First-principles data

Compound & Space group & System & Theory & Result \\
\hline
Mg8Hg3BeSe12 & P1 & (-132) surface plane & r2SCAN meta-GGA & surface energy per unit area 0.43 J/m2 \\
CuCdVO4 & Cmcm & - & r2SCAN meta-GGA & B0 116 GPa \\
Sc2BiO & P6_3/mmc & - & r²SCAN+rVV10 & ΔHf -1.74 eV/atom \\
UMoC2 & Pnma & Vac(C) (q = 0), C-rich conditions & r2SCAN meta-GGA & ΔEf 1.25 eV \\